Calculated properties

Task: estimate the r2SCAN meta-GGA result for CaNi$_5$Si$_3$ [Pnma].
Answer: magnetic moment per atom 0.00 μ_B/atom

Task: estimate the r2SCAN meta-GGA result for Zr$_{54}$Os$_{17}$ [Immm].
Answer: magnetic moment per atom 0.00 μ_B/atom

Q: What does r2SCAN meta-GGA give for CdBe$_2$Se$_3$ [Cmc2$_1$]?
A: The magnetic moment per atom is 0.00 μ_B/atom.

Q: What does r2SCAN+rVV10 give for Sb$_3$AsS$_6$ [Pmc2$_1$]?
A: The magnetic moment per atom is 0.00 μ_B/atom.

Task: estimate the HSE06 hybrid DFT result for Hg$_3$SeS$_2$ [Cc].
Answer: magnetic moment per atom 0.00 μ_B/atom

Task: estimate the r2SCAN+rVV10 result for Mg$_6$PdIn$_3$ [P4/mmm].
Answer: magnetic moment per atom 0.00 μ_B/atom

Task: estimate the r2SCAN meta-GGA result for DyTiSbO$_6$ [P312] (remark: 4f moments left out).
Answer: magnetic moment per atom 0.00 μ_B/atom

Task: estimate the r2SCAN+rVV10 result for PbSnTe$_2$ [R$\bar{3}$m].
Answer: magnetic moment per atom 0.00 μ_B/atom

Q: What does r2SCANh give for lanthanum tantalum oxynitride (LaTaON$_2$) [Fmmm]?
A: The magnetic moment per atom is 0.00 μ_B/atom.

Q: What does r2SCAN meta-GGA give for BaMg$_5$Tl$_2$ [Immm]?
A: The magnetic moment per atom is 0.00 μ_B/atom.

Task: estimate the HSE06 hybrid DFT result for K$_3$CuS$_2$ [R$\bar{3}$c].
Answer: magnetic moment per atom 0.00 μ_B/atom

Task: estimate the HSE06 hybrid DFT result for CdZnGe2P4 [I-4].
Answer: magnetic moment per atom 0.00 μ_B/atom